With r²SCAN+rVV10, we obtain for 4H-SiC(0001̄) with one H on each top C atom, after adsorbing 4.1 HF per nm² (surface area of 0.98 nm² per cell) (remark: a rebuilt layer, which a real surface needn't reach; on the hexagonally stacked one of this polytype's two terraces; this method missed its lab check on level shifts) a highest occupied level of the slab's upper half (relative to vacuum) of -5.38 eV and a lowest unoccupied level of the slab's upper half (relative to vacuum) of -2.46 eV. Calculations on silicon (100) surface, initially bare with p(2×2) buckled dimers, with 1.7 × 10¹⁴ S atoms/cm² adsorbed (surface area of 1.18 nm² per cell) with HSE06//r²SCAN+rVV10 (remark: r2SCAN+rVV10 missed its lab check on level shifts) yield a highest occupied level of the slab's upper half (relative to vacuum) of -5.66 eV and a lowest unoccupied level of the slab's upper half (relative to vacuum) of -4.69 eV. With r²SCAN+rVV10, we obtain for Cl/GaAs(110) with 8.9 Cl atoms nm⁻² adsorbed on the originally clean surface (surface area of 1.35 nm² per cell) (remark: a rebuilt layer, which a real surface needn't reach; this method missed its lab check on level shifts) a highest occupied level of the slab's upper half (relative to vacuum) of -6.98 eV and a lowest unoccupied level of the slab's upper half (relative to vacuum) of -5.01 eV. Calculations on Ge(100)-(2×1), with one OH and one H on each dimer, and every OH on the same side of the row (1.28 nm² cell) with r²SCAN+rVV10 yield a highest occupied level of the slab's upper half (relative to vacuum) of -5.06 eV and a lowest unoccupied level of the slab's upper half (relative to vacuum) of -3.68 eV. Calculations on the (0001) surface of GaN, three quarters of its topmost gallium atoms capped by OH and the remainder by H₂O, following adsorption of 7.6 HCl per square nanometer (surface area of 1.05 nm² per cell) with r²SCAN+rVV10 (remark: a rebuilt layer, which a real surface needn't reach; the polar slab has an unscreened field; the starting surface has a lower form) yield a highest occupied level of the slab's upper half (relative to vacuum) of -7.19 eV and a lowest unoccupied level of the slab's upper half (relative to vacuum) of -4.25 eV.